Computed values

According to r²SCAN, the (10-12) surface of RuB in P63/mmc has a surface energy of 2.7 J/m2.

According to PBE, the (001) surface of NaAlSi in P4/nmm has a surface energy of 0.2 J/m2.

According to r²SCAN, the (210) CsCl-type LaZn surface in No. 221 has a surface energy of 1.0 J/m2.

According to PBE, the (100) rock-salt yttrium monosulphide surface in No. 225 has a surface energy of 0.5 J/m2.

At the r²SCAN level, the (101̄7) LiNdSeS surface in No. 160 shows a surface energy of 0.4 J/m2.

According to r²SCAN, the (001) γ2′-AuCd surface has a surface energy of 0.7 J/m2.

According to r²SCAN, the (112̄0) Ta₃Nb₃Au₂ surface in No. 155 has a surface energy of 2.6 J/m2.

According to r2SCAN+rVV10, the (001) Bi₂OCl₂F₂ surface in No. 11 has a surface energy of 0.3 J/m2.

At the r²SCAN level, the (221) La₃Al surface in No. 221 shows a surface energy of 0.9 J/m2.

At the r²SCAN level, the (101̄0) ZrMoP surface in No. 189 shows a surface energy of 2.3 J/m2.

At the r²SCAN level, the (101̄0) YCu₂ surface in No. 191 shows a surface energy of 1.4 J/m2.

At the r²SCAN level, the (101̄0) ThRu₃B₂ surface in No. 191 shows a surface energy of 2.3 J/m2.

According to r2SCAN+D4, the (0001) hafnium chloronitride surface in No. 166 has a surface energy of 0.1 J/m2.

According to r²SCAN, the (013) NbMoB₂ surface in No. 38 has a surface energy of 3.1 J/m2.

According to r2SCAN+rVV10, the (311) HfTc₂Sb surface in No. 225 has a surface energy of 2.2 J/m2.

According to r²SCAN, the (001) surface of HfIr2Sn2Sb in P-4m2 has a surface energy of 1.4 J/m2.

At the r²SCAN level, the (001) YNi₂Ge₂ surface in No. 139 (no spin) shows a surface energy of 1.5 J/m2.

At the r²SCAN level, the (131) ScMgAl surface in No. 65 shows a surface energy of 1.1 J/m2.

At the r²SCAN level, the (110) surface of L12 La3In in Pm-3m shows a surface energy of 1.0 J/m2.

According to r²SCAN, the (101̄0) HfZrIr₂Sn₂ surface in No. 174 has a surface energy of 1.7 J/m2.

At the r2SCAN+rVV10 level, the (100) Ir₂NbSb surface in No. 225 (another cut) (remark: perhaps lowered by a distortion) shows a surface energy of 1.4 J/m2.

According to r²SCAN, the (112) distrontium titanate surface in No. 62 has a surface energy of 0.9 J/m2.

At the r²SCAN level, the (111) YPd₃B surface in No. 221 shows a surface energy of 1.3 J/m2.

According to r²SCAN, the (001) Ta₂Nb₄OsAu₂ surface in No. 139 has a surface energy of 1.8 J/m2.

According to r2SCAN+rVV10, the (100) surface of YPd2Sb in Fm-3m has a surface energy of 1.3 J/m2.

According to r²SCAN, the (110) surface of YZrRh2 in Fm-3m has a surface energy of 1.2 J/m2.

According to r²SCAN, the (100) YOs₂ surface in No. 227 has a surface energy of 2.4 J/m2.

According to r²SCAN, the (102) surface of chalcopyrite CuGaTe2 in I-42d has a surface energy of 0.4 J/m2.

At the r²SCAN level, the (221) ScRh₃C surface in No. 221 shows a surface energy of 2.2 J/m2.

According to r²SCAN, the (101̄2) hcp ruthenium metal surface in No. 194 has a surface energy of 3.3 J/m2.

According to PBE, the (100) B2 CuBe surface has a surface energy of 1.9 J/m2.

According to PBE, the (110) zinc-blende mercuric selenide surface has a surface energy of 0.1 J/m2.